DFT results

We ran r²SCANh on Cd<sub>3</sub>PbS<sub>3</sub>Se in Amm2 and found that its calculated smallest direct gap is 2.491 eV and its median energy of the optical transitions is 6.021 eV.

We ran r2SCAN meta-GGA on Hf<sub>3</sub>NbRu<sub>3</sub>Co in Amm2 and found that its volume is 16 Å³ per atom.